BaMg₃Au₂ (P6/mmm, no. 191)
functional: DFT-r2SCAN
unscreened Drude plasma energy: 3.96 eV
lowest bare plasma energy over all polarisations: 3.01 eV
lowest plasmon frequency: 8.81 eV
LSPR quality factor −ε′/ε″ (λ = 633 nm): 1.5
opaque-surface solar absorptance α_sol: 26 %
light transmittance τ_v of a 10 nm layer: 35 %

RbOH·3H2O (P21/c)
functional: r2SCAN+rVV10
m_e* (19° from [101]): 0.49 m_0
electron effective mass perpendicular to that direction: 0.50 m_0